{"formula": "ScAgSn2Se4", "sg": "P2/m", "case": "Co_Ag, 1 out of 4", "xc": "GGA-PBEsol", "net spin magnetic moment per cell [μ_B]": 2, "largest on-site spin moment [μ_B]": 1.676}
{"formula": "Ba2SiO2S2", "sg": "P2_1/m", "case": "Cl_S (5-fold site), 1 out of 8", "xc": "r²SCAN", "net spin magnetic moment per cell [μ_B]": 1, "largest on-site spin moment [μ_B]": 0.104}